First-principles data

| Formula | Space group | lab value | Method | Remark | Enthalpy of formation [eV/atom] |
|---|---|---|---|---|---|
| monoclinic CeSb$_5$ | C2/m | - | BEEF-vdW | - | -0.24 |
| tetragonal La$_3$Cu$_2$O$_7$ | I4/mmm | - | HSE | doubtful: it includes the strain energy of another functional's geometry | -2.29 |
| tetragonal Ag$_9$Cu | P4/m | - | GGA-PBEsol | - | 0.03 |
| cubic PbMgYTaO$_6$ | F$\bar{4}$3m | - | AM05 | doubtful: it includes the strain energy of another functional's geometry | -2.57 |
| trigonal YInI | P$\bar{3}$m1 | - | DFT-LDA | doubtful: it includes the strain energy of another functional's geometry | -1.10 |
| monoclinic Ti$_2$V$_2$C$_3$ | C2/m | - | GGA-PBEsol | - | -0.78 |
| tetragonal Sc$_5$Ag$_4$In | P4/mmm | - | DFT-LDA | doubtful: it includes the strain energy of another functional's geometry | -0.35 |
| tetragonal Co$_5$PtCu | I4mm | - | GGA-PBEsol | - | 0.06 |
| wurtzite ZnSe | P6$_3$mc | ZnSe (F-43m): formation enthalpy = -39.9 kcal/mol | PET-MAD-S 1.6 (machine-learned potential) | - | -0.87 |
| rhombohedral Mg$_2$Pb$_5$Se$_2$Te$_5$ | R3m | - | DFT-LDA | doubtful: it includes the strain energy of another functional's geometry | -0.36 |
| tetragonal Zr$_8$Nb | I4/mmm | - | GGA-PBEsol | - | 0.06 |
| monoclinic Bi$_2$Al$_2$Te$_3$S$_3$ | Pm | - | DFT-LDA | doubtful: it includes the strain energy of another functional's geometry | -0.44 |